{"formula": "Br5InZr", "sg": "C2/c", "xc": "r²SCAN+rVV10", "ΔEf [eV per atom]": -1.28}
{"formula": "CaSiSr", "sg": "Pnma", "xc": "DFT-r2SCAN", "electron effective mass along the b axis [m0]": 0.13, "electron effective mass along the c axis [m0]": 0.59, "electron effective mass along [100] [m0]": 0.79}
{"formula": "Al3Ca3Ge2Ni", "sg": "P-62m", "xc": "DFT-r2SCAN", "perceptual lightness L*": 80, "colour parameter a*": -4, "color parameter b*": 9, "C*ab": 10}
{"formula": "CaCoIn4", "sg": "Cmcm", "xc": "DFT-r2SCAN", "ΔEf [eV per atom]": -0.23}
{"formula": "Cd3CuF12Rb4", "sg": "I4/mmm", "xc": "r²SCAN shifted to the HSE06 gap", "direct optical absorption onset E_onset at 1 μm⁻¹ [eV]": 4.18, "calculated optical absorption onset relative to Eg [eV]": 0.16, "direct optical absorption onset E_onset at 10 μm⁻¹ [eV]": 7.01, "optical absorption coefficient for vertical transitions at a wavelength of 589 nm [per μm]": 0.00, "limiting efficiency of a 0.5-micrometre-thick solar cell based on the direct absorption spectrum [%]": 0.0}
{"formula": "Br7OsTl3", "sg": "P1", "xc": "r²SCAN+rVV10 shifted to the HSE06 gap", "calculated optical absorption onset relative to Eg [eV]": 0.08, "direct optical absorption onset E_onset at 10 μm⁻¹ [eV]": 1.42, "optical absorption coefficient for vertical transitions at a wavelength of 589 nm [per μm]": 2.8, "limiting efficiency of a 0.5-micrometre-thick solar cell based on the direct absorption spectrum [%]": 28.2}
{"formula": "Ir2Al3", "sg": "P-3m1", "xc": "DFT-r2SCAN", "unscreened plasma energy of the conduction electrons [eV]": 5.93, "minimum unscreened plasma energy over polarizations [eV]": 4.97, "lowest bulk plasmon energy [eV]": 20.59, "plasmonic FOM (−Re ε/Im ε) at 633 nm": 0.48, "solar absorptance of an opaque sample [%]": 38, "daylight transmission at 10 nm thickness [%]": 35}
{"formula": "ScTi2", "sg": "Cmcm", "xc": "DFT-r2SCAN", "perceptual lightness L*": 79, "colour parameter a*": -1, "color parameter b*": -1, "C*ab": 2}
{"formula": "Cl8CsCuSb2", "sg": "P-1", "xc": "r²SCAN+rVV10", "magnitude of the Cu quadrupole coupling constant [MHz]": 45.9, "position of the highest-frequency peak in the copper NQR spectrum [MHz]": 23.5, "principal component of the electric field gradient at the antimony site [×10²¹ V/m²]": -21.8, "Sb-site field-gradient asymmetry parameter": 0.52, "magnitude of the Sb quadrupole coupling constant [MHz]": 287, "position of the highest-frequency peak in the antimony NQR spectrum [MHz]": 82.1}
{"formula": "CrFe4LiO8", "sg": "C2/m", "xc": "DFT-HSE06", "calculated direct band gap [eV]": 3.17}
{"formula": "Ag2AlGaO4", "sg": "I-4", "xc": "DFT-r2SCAN", "band gap pressure coefficient [meV/GPa]": 2.0, "calculated band gap volume deformation potential [eV]": -0.24, "calculated change in the smallest direct energy gap per unit volumetric strain [eV]": -0.27, "hydrostatic bulk modulus [GPa]": 119}
{"formula": "C14H8Cl2N4O2", "sg": "C2/m", "xc": "r²SCAN+rVV10 shifted to the HSE06 gap", "RI (long-wavelength limit)": 1.77, "high-frequency dielectric constant": 3.15, "refractive index at 589 nm": 1.82, "double refraction at long wavelengths": 0.297, "Δn(589 nm)": 0.323, "Vd": 27}